At the r²SCAN level, C bound to the Al vacancy in tetragonal Ru2Al3 (space group I4/mmm) (the lowest of the inequivalent Al sites, C next to 4 Ru and 1 Al) shows a C Bader charge of -1.02 e and a QTAIM atomic basin volume of C of 10.1 Å^3. According to r²SCAN, an In atom (with a share of the trapped electrons; neighbours O at 2.13, 2.14, 2.24 and 2.35 Å; nearest metal In at 2.79 Å; 2.84 Å from the defect) at interstitial H (charge -1; as a hydroxyl; nearest metals Ga at 2.6 Å, In at 2.7 Å, In at 2.9 Å, In at 2.9 Å and Ga at 2.9 Å) in amorphous indium gallium oxide with an atomic In:Ga ratio of 1:1 (remark: such values missed their lab check, which had only other elements; a learned potential made the glass; metals trap two of the electrons, and in HSE06 such forms are almost never as stable as charge +1) has a ¹¹⁵In quadrupole coupling C_Q (eQV_zz/h) of -249 MHz and an EFG tensor asymmetry of 0.50. According to PBEsol on r²SCAN geometries, Bi_Ta substitutional defect in amorphous Ru50Ta50 (mean over sites) (remark: the same calculation in r2SCAN missed its lab check; a learned potential made the glass; only 2 sites gave a value; sites were chosen for an easy hop of the host's atom) has a vacancy-assisted diffusion activation energy measured from the Ta self-diffusion value (difference of migration barriers, less the binding to the vacancy) of -1.00 eV. At the r²SCAN on r²SCAN+rVV10 geometries level, a free-standing (001) film of 6 cation layers cut from polar orthorhombic (Pca21) Hf0.5Zr0.5O2 (polar axis c, Hf and Zr in alternate planes, 1×2 cell, with 2 × (OH⁻ added on the positive face and H⁺ added on the negative face), doped with 2 Sm for Hf and 1 O vacancy per 53 Å² cell, dopants in the outermost cation layer at the polarization's positive face) (remark: not checked against measurements; includes a lasting rearrangement of the host) shows an E_sol, Sm from bixbyite Sm2O3, monoclinic HfO2 given off of -0.497 eV per Sm. At the TASK level, N_O near the a-SiO2/a-InGaZnO4 interface (1.3 Å into the amorphous SiO2 from interface 1, at a site bonded to 2 Si + 1 Zn) (remark: one site in one model; one charge is only metastable; the same calculation in HSE06 missed its lab check) shows a thermodynamic transition level ε(+1/0) relative to the valence band maximum of amorphous InGaZnO4 of -0.28 eV. According to BEEF-vdW on rev-vdW-DF2 geometries, an ordered monolayer of the alcohol C10H5F17O (R-OH → RO* + H*, R = 1H,1H,2H,2H-perfluorodecyl, H* on a surface anion) on pristine MgO(100) (remark: not checked against measurements; a small difference, which magnifies errors; at one density or more, protons moved, so the layer isn't quite the equation's product) has a reaction energy per additional molecule as coverage goes from 2.84 to 3.25 nm⁻² (negative if favourable) of -2.6 eV and a reaction energy per additional molecule as coverage goes from 3.25 to 3.79 nm⁻² (negative if favourable) of -1.2 eV. At the PBEsol on rescaled r²SCAN geometries level, an excess oxygen atom in a-W39Si23N38 (in one cell, at the most stable site, with nearby atoms Si 1.69, Si 1.74, W 2.17 Å away, without zero-point energy) (remark: not checked against measurements; a learned potential made the glass) shows a dissolution energy per atom from gaseous triplet O2 at the most stable site of -4.17 eV. According to LAK on r²SCAN geometries, an O atom (of a hydroxyl; neighbours Zn at 2.01 Å (which has 5 O), Ga at 2.16 Å (5 O), In at 2.31 Å (5 O); H at 0.967 Å; 0.97 Å from the defect) at interstitial H (charge -1; as a hydroxyl; nearest metals Zn at 2.4 Å, In at 2.5 Å, In at 2.5 Å, Ga at 2.7 Å and Ga at 2.7 Å) in amorphous In-Ga-Zn oxide (In:Ga:Zn = 2:3:1) (remark: such values missed their lab check; a learned potential made the glass; metals trap two of the electrons, and in HSE06 such forms are almost never as stable as charge +1) has a nuclear quadrupole coupling constant C_Q of ¹⁷O of -7.10 MHz and an EFG tensor asymmetry of 0.24. According to r²SCAN, an H atom (neighbours Zn at 1.62 Å (which has 3 O), In at 1.86 Å (4 O); nearest O at 2.46 and 2.50 Å; H at 2.20 Å) at an O vacancy holding two H (charge 0; as two H on metals; the missing O was bonded to 3 In and 1 Zn; nearest metals Zn at 1.9 Å, In at 2.1 Å, In at 2.2 Å, In at 2.8 Å and In at 3.0 Å) in amorphous indium zinc oxide with an atomic In:Zn ratio of 1:1 (remark: such values missed their lab check, which had only other elements; a learned potential made the glass) has a nuclear quadrupole coupling constant C_Q of ²H of 0.073 MHz and an EFG tensor asymmetry of 0.32. According to r²SCAN with HSE06 band edges, a Ce dopant on an Al site in monoclinic ScAl7N8 (space group Cm) (an ordered alloy, on the 2a site with 4 N neighbours at a mean 1.91 Å) (remark: not checked against measurements) has a ZPL for capture of a valence-band hole (initial charge state 0) of 2.83 eV, a Franck-Condon shift d_FC for capture of a hole by a center of charge 0 of 0.60 eV, an average phonon energy for hole capture in charge state 0 of 79 meV, a lower-bound Huang-Rhys factor for capture of a hole by the defect with charge 0 of 7.6, a ΔE_b (classical, nonradiative hole capture, q = 0) of 2.07 eV and a free-to-bound emission linewidth at 300 K (hole capture in charge state 0) of 0.54 eV. According to HSE06, the H interstitial neighboring a Hf vacancy defect in monoclinic hafnium dioxide (space group P2_1/c) (net spin 0 μB at charge +1 and 1 μB at charge 0, in a metastable form at charge +1) (remark: may be a broken-symmetry spin state; the host also self-traps holes; from an extrapolated curve; such barriers missed their lab check, and real ones can be far lower) has a classical hole capture barrier at charge 0 from the configuration coordinate diagram of 0.15 eV and a nonradiative hole capture barrier in the Marcus approximation, charge state 0 before capture of 0.16 eV. At the rev-vdW-DF2 level, H abstraction from adsorbed AlH(N(CH3)3) to give adsorbed Al(N(CH3)3) and adsorbed H on the Al-terminated Ni2Al3(10-11) surface shows a d_TS(Al-H), breaking bond of 3.05 angstrom, an imaginary frequency of the transition state (magnitude, rigid slab) of 255 1/cm and a zero-point energy contribution to the forward activation barrier of -0.05 eV. At the r²SCAN level, an In atom (bonded to 5 O at 2.12 to 2.34 Å) in amorphous In-Zn oxide (In:Zn = 1:2) (defect-free, quenched sample 7) (remark: such values missed their lab check, which had only other elements; a learned potential made the glass) shows a ¹¹⁵In quadrupole coupling C_Q (eQV_zz/h) of 239 MHz and an EFG tensor asymmetry of 0.49. According to r²SCAN on r²SCAN+rVV10 geometries, a surface O atom (bonded to H and Ta, and to Al of the adsorbate; 1.0 Å below the adsorbate-free surface's top heavy atom) beside the adsorbed product of the step O-H* + AlMe2(OiPr) → O-AlMe(OiPr)* + CH4 on amorphous Ta2O5 bearing 4.7 OH groups per square nanometer (coverage 0.79 per nm²) (remark: one small patch, and a learned potential made the glass; the surface is metastable, as it has a lower form; the product may have lower forms) has a ground-state Bader charge of O of -1.42 e and a net Bader charge of the core-ionized oxygen atom, core-hole charge included of -1.01 e. At the HSE06 on r²SCAN geometries level, an O atom (bonded to 2 In and 1 Zn at 1.96 to 2.12 Å) in amorphous 3:2:1 indium-gallium-zinc oxide (defect-free, quenched sample 3) (remark: such values missed their lab check; a learned potential made the glass) shows a nuclear quadrupole coupling constant C_Q of ¹⁷O of 5.44 MHz. At the harmonic transition-state theory on RPBE//rev-vdW-DF2 level, the reaction Al(C2H5)3* → Al(C2H5)2* + C2H5* on Al/Ni-terminated NiAl(110) precovered with 1.2 iPr-dad per nm² (1.64 nm² cell, iPr-dad: 1,4-diisopropyl-1,4-diazabutadiene) (remark: no saddle, and the path may rise further; may be too fast, as any rise to the separated fragments isn't counted) shows a log₁₀ of the reaction probability per gas-surface collision at 300 °C, without blocking by the layer of -16.9. At the r²SCAN level, a Ga atom (bonded to 5 O; 3.23 Å from the defect) at interstitial H (charge -1; as H on metal; nearest metals Ga at 1.6 Å, Ga at 1.7 Å, Ga at 2.8 Å, Ga at 3.0 Å and Ga at 3.1 Å) in amorphous gallium zinc oxide with an atomic Ga:Zn ratio of 5:1 (remark: such values missed their lab check; a learned potential made the glass; usually not the lowest form at this charge) shows a ⁷¹Ga C_Q of 14.9 MHz and an EFG tensor asymmetry of 0.84. At the HSE06 on r²SCAN geometries level, an O atom (bonded to 3 In and 1 Zn at 1.98 to 2.25 Å) in amorphous 10:1:1 indium-gallium-zinc oxide (defect-free, quenched sample 5) (remark: such values missed their lab check; a learned potential made the glass) shows a nuclear quadrupole coupling constant C_Q of ¹⁷O of -2.77 MHz. At the LDA level, rutile TiO2 with 2 La for Ti and 1 W for Ti in 16 formula units (lowest arrangement found, stress-free, space group P1, the ideal rutile cell's axes a ≤ b) (remark: not checked against measurements; the rutile cell is partly reconstructed; the rutile cell can't hold a distortion that may lower it; the cell is polar, so this may be a frozen ferroelectric's response; undoped rutile TiO2 comes out much too soft; includes local shifts around the defects) shows a polarization estimated from nominal ionic charges of 35.5 μC cm⁻². At the optB86b-vdW level, a 5-layer stack of BN in Ab Bc Cb Bc Cb stacking (sites lettered from the bottom, anions in capitals) (remark: not checked against measurements; this method probably binds layers somewhat too strongly) shows a per-interface interlayer cohesive energy of 25.40 meV Å⁻². According to r²SCAN+rVV10, hexagonal tungsten disulphide (WS2) (space group P6_3/mmc) (2H polytype, in shear on (0001) along [2-1-10], other stresses relaxed) has a change in volume when sheared to 1.4% strain of 0.0 %, a change in volume when sheared to 3.5% strain of 0.3 %, a change in volume when sheared to 5.2% strain of 0.6 %, a change in volume when sheared to 6.1% strain of 0.8 %, a change in volume when sheared to 7% strain of 1.0 % and a change in volume when sheared to 7.9% strain of 1.2 %. At the DD-PBE0 on HSE06 geometries level, a Si dopant on an Al site neighboring a Be dopant on an Al site in w-aluminium nitride (charge +1, spin 1/2, about Cs symmetry, nucleus: Be with 3 N at 1.70 to 1.78 Å, part of the defect, 2.59 Å from the atom with the most spin) shows a ⁹Be Fermi contact parameter of 1.57 MHz, an axial component b of the beryllium-9 hyperfine tensor (A∥ = A_iso + 2b) of -0.62 MHz, a ⁹Be quadrupole coupling constant of 2.02 MHz and a spin-up minus spin-down electron count in the atom's Voronoi cell of 0.010 electrons. According to B2GP-PLYP-D3(BJ)//ωB97X-D3(BJ), the gas-phase dissociative ionization e⁻ + NbCl4(NHtBu) → NbCl4 + NHtBu⁺ (rearranged) + 2 e⁻ (remark: not checked against measurements) has a thermodynamic threshold (T = 0 K) of 7.81 eV. At the PBEsol level, Zn_2/θ-TaN(0001)-Ta (clean surface, Ta-terminated) (lowest flat-lying form) shows a d_min(Zn-Zn) in the cluster of 2.83 angstrom, a shortest interatomic distance to Ta in the surface of 2.62 angstrom, a q_B(cluster) of -0.41 e, a net spin magnetisation of the cluster by Hirshfeld partitioning of 0.0 μ_B and a cluster–substrate binding energy excluding the relaxation of the detached cluster (positive = bound) of 3.96 eV. According to HSE06, an O vacancy near the interface of SiO2 on Si3N4 (model 2) (2.2 Å into the amorphous SiO2 from interface 1, at a site bonded to 2 Si) (remark: one site in one model; this method missed its lab check; includes rebonding) has a mass-weighted atomic displacement on charge capture or emission, ΔQ (+2/0) of 9.5 amu^½ Å. According to r²SCAN, an unsupported 0.22-nm-thick nanosheet with (110) faces, made of tetragonal Os2Al3 (space group I4/mmm) (1 atomic layer, 300 K, current along [1-1-1]) (remark: not checked against measurements; magnetic here, unlike the bulk, perhaps spuriously) has a ballistic-limit G/W (chemical potential shift Δμ = -0.2 eV) of 2.04 G₀/nm, a ballistic-limit G/W (chemical potential shift Δμ = -0.1 eV) of 2.08 G₀/nm, a ballistic-limit G/W (chemical potential shift Δμ = +0.1 eV) of 2.05 G₀/nm and a ballistic-limit G/W (chemical potential shift Δμ = +0.2 eV) of 1.89 G₀/nm. At the level of a mean-field microkinetic model on rev-vdW-DF2 (worse than guessing on published processes), thermal ALD of RuAl on Al-terminated RuAl(100) from Ru(dmbd)(CO)3, then Al(CH3)3 (doses: 10 Pa for 2 s then 100 Pa for 10 s, with 5 s purges, dmbd: 2,3-dimethylbutadiene) (remark: this model missed its lab check; growth from the precursor alone may be false; the model has no sink for the precursor's carbon, so any that stays limits growth; no growth of RuAl, with solid C favoured; that may be false, as this functional puts deposition too far uphill) shows a net growth per cycle (GPC) of Al at 200 °C of 0.012 atoms/nm² and a net growth per cycle (GPC) of Ru at 200 °C of 0.00 atoms/nm². At the BEEF-vdW on rev-vdW-DF2 geometries level, an ordered monolayer of the thiol C8H18S (R-SH → RS* + H*, R = octyl, H* on a surface anion) on bare rutile GeO2(110) (4.2 molecules per nm², 3 per cell) (remark: this kind of calculation missed its lab check; sensitive to the slab's thickness; such changes were mostly too negative; not every molecule is bonded to the surface; protons moved, so the layer isn't quite the equation's product) shows a surface-dipole contribution to the work function change on coating (vacuum-level step, no band bending) of -1.68 eV. At the B3LYP-D4/C-PCM level, the second transition state in the aqueous cleavage of the Ge-N bond of GeF3-NH2 (a cluster model of the oxidised surface of a nitride of Ge) by H2O2 (keeping its O-O bond) (3 further explicit waters, etchant at 1 mol/L, associative path; at this point: H transfer) shows a length of the Ge–N bond to the leaving group of 1.823 angstrom and an absolute value of the imaginary frequency of 409 1/cm. According to r²SCAN on HSE06 geometries, the Cr interstitial neighboring a substitutional Au dopant in diamond cubic elemental silicon (charge -1, spin 2, about Cs symmetry, nucleus: Si with 4 Si at 2.32 to 2.36 Å, 4.83 Å from the atom with the most spin) (remark: sensitive to the k-mesh; the isotropic part lacks core polarization) has a ²⁹Si Fermi contact term of -17.2 MHz and a ²⁹Si dipolar hyperfine coupling T (A∥ = a_iso + 2T) of -0.84 MHz. According to PBEsol ΔSCF on r²SCAN geometries, a substitutional Mg dopant neighboring a substitutional Ge dopant in cubic diamond (carbon) (charge 0, atom: Mg with 9 C at 1.83 to 2.12 Å and 1 Ge at 2.22 Å, part of the defect) (remark: such values missed their lab check, which had only other elements; one k-point can split like atoms by about 0.3 eV; the frozen core may make Mg's shifts 10 to 20% too large) has a Mg 2p core-level binding energy shift relative to substitutional Mg on the C site in charge state -2 of 4.55 eV. According to B2GP-PLYP-D3(BJ)//ωB97X-D3(BJ), the gas-phase dissociation CrCp(OH) → Cr(OH) + Cp (remark: not checked against measurements) has an energy required to break the bond at T = 0 K of 3.39 eV.